Computed values

Calculations on AuCl in I4_1/amd with rev-vdW-DF2 yield a magnetic moment of 0.00 Bohr magnetons per atom.
With HSE06, we obtain for K2PbIn2O6 in Cmcm a theoretical electronic band gap of 3.12 eV.
With HSE06, we obtain for AgMgFeF6 in P-31c a theoretical E_g^dir of 3.79 eV, a mass density of 3.94 g/cc and an E_hull (compound itself excluded from the hull) of 20 meV atom⁻¹.
Calculations on Ca3Zr2O7 in Cmcm with r2SCAN yield a mass density of 4.20 g/cc, an E_hull (compound itself excluded from the hull) of 61 meV atom⁻¹ and an E_coh per atom of 6.60 eV/atom.
With r2SCAN+U, we obtain for UMoO5 in Pcca a shear elastic modulus of 69 GPa and a tensile modulus of 181 GPa.
With r2SCAN, we obtain for BaPtH6 in R-3m an incompressibility of 34 GPa.
With r2SCAN+rVV10, we obtain for Ba4Ti3O10 in I4/mmm a mass density of 6.09 g/cc, an E_hull (compound itself excluded from the hull) of 2 meV atom⁻¹ and an E_coh per atom of 6.50 eV/atom.
With r2SCAN+rVV10, we obtain for the (110) surface of CaHgZn2Te4 in I-42m a surface energy of 0.36 J m⁻².